Calculated properties

Task: estimate the DFT-PBEsol result for Cd2AsCl in No. 156 (at 6 GPa).
Answer: calculated band gap 0.00 eV

Q: What does HSE06@PBE give for Zn2SSe in P3m1 (+1% biaxial strain in the (0001) plane)?
A: The calculated band gap is 2.38 eV.

Task: estimate the PBE+D3(BJ) result for WMo2VS8 in No. 25 (-0.75% biaxial strain in the (100) plane).
Answer: calculated band gap 0.00 eV

Task: estimate the DFT-PBEsol result for LuYAl2O6 in No. 164.
Answer: calculated band gap 3.36 eV

Task: estimate the DFT (LDA) result for zinc-blende SiGe in No. 216.
Answer: calculated band gap 0.49 eV
Experiment gives Si0.5Ge0.5 (alloy, amorphous) an optical gap of 1.45 eV (film, hydrogenated a-Si,Ge:H, about 50 at.% Ge, glow discharge, Tauc plot).

Task: estimate the PBE0 result for Pb2TiSnO6 in No. 38 (+2.25% shear strain between [001] and [010]).
Answer: calculated band gap 3.94 eV

Task: estimate the WC result for HfTiNbN3 in No. 164 (P-3m1 order with 33% unlike pairs).
Answer: calculated band gap 0.00 eV

Task: estimate the HSE06@PBE result for Al2AsSb in R3m (+1% biaxial strain in the (0001) plane, other dimensions held).
Answer: calculated band gap 0.99 eV